| compound | symmetry | case | functional | remark | result |
|---|---|---|---|---|---|
| W4Re3CN2 | P-6m2 | gap: HSE06, wavelength: 365, period: 100, width: 27, height: 150 | Meep, on r2SCAN | - | wire-grid polarizer extinction ratio at 365 nm 53.9 dB; pass-axis transmittance of the wire grid at 365 nm 65 % |
| Mg3BiN | P6_3/mmc, hexagonal | - | Meep, on r2SCAN with the gap of HSE06 | - | wire-grid polarizer extinction ratio at 365 nm 45.0 dB; pass-axis transmittance of the wire grid at 365 nm 61 % |
| TaIrGe | F-43m, cubic | gap: HSE06, wavelength: 365, period: 100, width: 30, height: 150 | an index that was given by hand | with an index that was given by hand | wire-grid polarizer extinction ratio at 365 nm 53.1 dB; pass-axis transmittance of the wire grid at 365 nm 59 %; refractive index n of the film at 365 nm 3.90; 365 nm k value of the film 2.69 |
| ThB12 | Fm-3m, cubic | - | Meep, on r2SCAN | - | wire-grid polarizer extinction ratio at 365 nm 21.7 dB; pass-axis transmittance of the wire grid at 365 nm 66 % |